Simulation summary

formula; space group; case; theory; longest Si–neighbour distance in the first coordination sphere [Å]; perpendicular strain ε_⊥ along the (100) normal [%]
SnGeSiN4; Pm; -3.6% biaxial strain in the (100) plane; DFT (PBEsol); 1.777; 3.092